| Formula | Space group | Functional | Remark | Pugh's ductility index (B/G) | vl [km/s] | Speed of sound (transverse waves) [km/s] | Average elastic wave velocity vm [km/s] | TD [K] | Minimum lattice contribution to the thermal conductivity [W m⁻¹ K⁻¹] |
|---|---|---|---|---|---|---|---|---|---|
| Ru5IrGa6 | Immm, #71 | DFT (r2SCAN) | metallic, and in good metals electrons carry most of the heat | 2.25 | 5.66 | 2.99 | 3.35 | 418 | 1.1 |
| Heusler LaCu2In | - | DFT (r2SCAN) | metallic, and in good metals electrons carry most of the heat | 3.31 | 3.76 | 1.74 | 1.96 | 215 | 0.54 |
| Ti3PtGa2 | P4/mmm, #123 | DFT (r2SCAN) | metallic, and in good metals electrons carry most of the heat | 1.68 | 5.54 | 3.19 | 3.54 | 423 | 1.1 |
| Ca2Ni4GaAs3 | P-4m2, #115 | DFT (r2SCAN) | metallic, and in good metals electrons carry most of the heat | 2.35 | 5.20 | 2.71 | 3.03 | 358 | 0.93 |
| C19H17N | P21 | r²SCAN+rVV10 | - | 3.13 | 3.36 | 1.59 | 1.79 | 255 | 0.83 |
| Sr8Zn2Ga | C2/m, #12 | DFT (r2SCAN) | metallic, and in good metals electrons carry most of the heat | 1.89 | 2.95 | 1.64 | 1.83 | 160 | 0.30 |
| TiFeCuGa | F-43m, #216 | DFT (r2SCAN) | metallic, and in good metals electrons carry most of the heat | 2.17 | 5.65 | 3.02 | 3.37 | 425 | 1.2 |
| ZnAuO2 | R-3m, #166 | DFT (r2SCAN) | metallic, and in good metals electrons carry most of the heat | 3.65 | 4.52 | 2.03 | 2.29 | 296 | 0.90 |
| Ti3FeAl3Ge2 | P-62m, #189 | DFT (r2SCAN) | metallic, and in good metals electrons carry most of the heat | 1.63 | 6.63 | 3.85 | 4.27 | 513 | 1.3 |
| Sr4RhAu | P4/mmm, #123 | DFT (r2SCAN) | metallic, and in good metals electrons carry most of the heat | 2.73 | 2.98 | 1.48 | 1.66 | 152 | 0.31 |
| Y2CF2 | P-3m1, #164 | DFT (r2SCAN) | - | 1.66 | 6.60 | 3.81 | 4.23 | 515 | 1.3 |
| BaAg2SiTeSe3 | P1, #1 | r²SCAN+rVV10 | - | 2.37 | 3.16 | 1.64 | 1.83 | 182 | 0.40 |